Within r²SCAN+U+rVV10, Cs2Mn2Cl7 (Cmmm) is found to have a density ρ of 3.13 g/cm^3, a signed distance to the hull of all other phases (positive above) of 103 meV atom⁻¹ and a total density of states (TDOS) at EF of 0.07 per eV per atom. Within r2SCAN, germanium dioxide (P-31m) is found to have a density ρ of 6.34 g/cm^3, a signed distance to the hull of all other phases (positive above) of 125 meV atom⁻¹ and a cohesive energy of 4.88 eV per atom. In experiments on GeO2 (phase not stated), the density is 4.28 g/cm³. In experiments on GeO2 (rutile, P42/mnm), the cohesive energy is 340.9 kcal/mol, or 4.928 eV per atom. Tl4GeS4 (Cc) was studied in r2SCAN, where its density ρ equals 6.54 g/cm^3, its signed distance to the hull of all other phases (positive above) equals -27 meV atom⁻¹ and its cohesive energy equals 3.17 eV per atom. Measurements on Tl4GeS4 (monoclinic) find a density of 6.83 g/cm³ (X-ray density). Within r²SCAN+rVV10, U3NbC4 (Pm-3m) is found to have a density ρ of 12.70 g/cm^3, a signed distance to the hull of all other phases (positive above) of 79 meV atom⁻¹, a cohesive energy of 7.28 eV per atom and a total density of states (TDOS) at EF of 0.63 per eV per atom. Ba2IrO4 (I4/mmm) was studied in r2SCAN, where its density ρ equals 8.20 g/cm^3, its signed distance to the hull of all other phases (positive above) equals 14 meV atom⁻¹, its cohesive energy equals 5.35 eV per atom and its total density of states (TDOS) at EF equals 0.38 per eV per atom. zinc aluminum telluride (I-4) was studied in r2SCAN, where its density ρ equals 4.81 g/cm^3, its signed distance to the hull of all other phases (positive above) equals -15 meV atom⁻¹ and its cohesive energy equals 3.11 eV per atom. In the lab, it shows a density of 4.95 g/cm³ (defect chalcopyrite, structure uncertain). Pd4Zn (R-3m) was studied in r2SCAN, where its density ρ equals 11.12 g/cm^3, its signed distance to the hull of all other phases (positive above) equals 77 meV atom⁻¹, its cohesive energy equals 3.78 eV per atom and its total density of states (TDOS) at EF equals 0.74 per eV per atom. Within r2SCAN, antiperovskite Mn3InN is found to have a density ρ of 7.07 g/cm^3, a signed distance to the hull of all other phases (positive above) of -21 meV atom⁻¹, a cohesive energy of 3.71 eV per atom and a total density of states (TDOS) at EF of 0.52 per eV per atom. Within r2SCAN, RbCO (I4/mmm) is found to have a density ρ of 3.40 g/cm^3, a signed distance to the hull of all other phases (positive above) of 353 meV atom⁻¹ and a cohesive energy of 4.64 eV per atom. Within r²SCAN+rVV10, α-BaZr(PO4)2 (C2/m) is found to have a density ρ of 3.94 g/cm^3, a signed distance to the hull of all other phases (positive above) of -11 meV atom⁻¹ and a cohesive energy of 6.29 eV per atom. Within r2SCAN, NbO(AsO4) (P4/n) is found to have a density ρ of 4.67 g/cm^3, a signed distance to the hull of all other phases (positive above) of -49 meV atom⁻¹ and a cohesive energy of 5.47 eV per atom. Within r2SCAN, DyY2Ni (Pnma) is found to have a density ρ of 6.28 g/cm^3, a signed distance to the hull of all other phases (positive above) of 2 meV atom⁻¹ and a total density of states (TDOS) at EF of 0.94 per eV per atom. Au2GeTe2S (Cmc21) was studied in HSE06+D3, where its density ρ equals 8.11 g/cm^3 and its signed distance to the hull of all other phases (positive above) equals 169 meV atom⁻¹. Within r²SCAN+rVV10, CsI (Fm-3m) is found to have a density ρ of 3.82 g/cm^3, a signed distance to the hull of all other phases (positive above) of 41 meV atom⁻¹ and a cohesive energy of 2.88 eV per atom. As measured, CsI (Pm-3m) has a density of 4.51 g/cm³ (298 K, unactivated). As measured, CsI (bcc, Pm-3m) has a cohesive energy of 2.67 eV per atom. Within r²SCAN+rVV10, Cd4Te6O13Cl6 (P-1) is found to have a density ρ of 5.38 g/cm^3, a signed distance to the hull of all other phases (positive above) of -4 meV atom⁻¹ and a cohesive energy of 3.52 eV per atom. disilicon dinitride oxide (Cmc21) was studied in r2SCAN, where its density ρ equals 2.80 g/cm^3, its signed distance to the hull of all other phases (positive above) equals -26 meV atom⁻¹ and its cohesive energy equals 6.18 eV per atom. Measurements on it find a density of 2.84 g/cm³ (sinoite, calculated density).